Computed values

La4N2O3 (C2/m), +2.4% biaxial strain in the (001) plane / r²SCAN / E(ε) − E(0) 9.030 meV per atom / ⟨σ_∥⟩ (tension positive) 3.193 GPa
Sc4CSeS2 (P-1), biaxially strained by -1.2% in the (001) plane / PET-OMat-S (machine-learned potential) / E(ε) − E(0) 3.047 meV per atom / ⟨σ_∥⟩ (tension positive) -2.427 GPa
cubic perovskite BaNbO3 (Pm-3m), (111) plane strained biaxially by +1%, remaining dimensions unchanged / PET-MAD-S 1.6 (machine-learned potential) / E(ε) − E(0) 3.255 meV per atom / ⟨σ_∥⟩ (tension positive) 3.719 GPa
CaOF (C2/m), biaxially strained by +1.2% in the (001) plane / r2SCAN+rVV10 / E(ε) − E(0) 1.727 meV per atom / ⟨σ_∥⟩ (tension positive) 1.761 GPa
MoO3-II (P21/m), +3% uniaxial strain along [100] / rev-vdW-DF2 / E(ε) − E(0) 4.044 meV per atom / uniaxial stress σ (positive in tension) 3.271 GPa
NaInHfF6 (P312), biaxially strained by +3% in the (10-10) plane / r²SCAN / E(ε) − E(0) 1.700 meV per atom / ⟨σ_∥⟩ (tension positive) 0.763 GPa
Ni2Se3 (R-3), biaxially strained by -0.5% in the (0001) plane / PET-MAD-S 1.6 (machine-learned potential) / E(ε) − E(0) 0.399 meV per atom / ⟨σ_∥⟩ (tension positive) -0.736 GPa
PdAu (R-3m), biaxially strained by +3% in the (11-20) plane / PET-OMAD-S (machine-learned potential) / E(ε) − E(0) 20.10 meV per atom / ⟨σ_∥⟩ (tension positive) 6.909 GPa